First-principles data

| Compound | Functional | Remark | ΔE_f [Al(s), CH₄(g), NH₃(g), H₂(g) reference] [eV] |
|---|---|---|---|
| Al(N(CH3)3) adsorbed on Ru(0001) | RPBE//rev-vdW-DF2 | the same calculation in rev-vdW-DF2 missed its lab check | 1.65 |